According to r²SCAN shifted to the HSE06 gap, monoclinic CuLiF4 (C2/m) has a static index of refraction (electronic only) of 1.68, a high-frequency relative permittivity of 2.82, a 589 nm refractive index of 1.73, a double refraction at long wavelengths of 0.384, a 589 nm birefringence of 0.433 and an Abbe no. of 18.
According to r²SCAN shifted to the HSE06 gap, orthorhombic Y4O4S3 (Amm2) has a static index of refraction (electronic only) of 2.30, a high-frequency relative permittivity of 5.28, a 589 nm refractive index of 2.41, a double refraction at long wavelengths of 0.487, a 589 nm birefringence of 0.634 and an Abbe no. of 15.
According to r²SCAN shifted to the HSE06 gap, TlCuHfSeS2 (Cmcm) has a static index of refraction (electronic only) of 2.91, a high-frequency relative permittivity of 8.46, a 589 nm refractive index of 3.31, a double refraction at long wavelengths of 0.243, a 589 nm birefringence of 0.417 and a direct absorption edge (α = 1 μm⁻¹) of 1.57 eV.
According to r²SCAN+U shifted to the HSE06 gap, monoclinic CrNaRb2O4 (P2_1) has a static index of refraction (electronic only) of 1.75, a high-frequency relative permittivity of 3.06, a 589 nm refractive index of 1.82, a double refraction at long wavelengths of 0.028, a 589 nm birefringence of 0.054 and a direct absorption edge (α = 1 μm⁻¹) of 2.54 eV.